1. orthorhombic Al1 B3 N4 in Imm2, No. 44, under an applied pressure of 4 GPa: PBE0 computed band gap 4.2 eV
2. α-quartz SiO2, under uniaxial strain of +2% in the [11-20] direction: DFT-PBEsol (remark: doubtful) hole mass (harmonic mean over directions) 3.617 m_e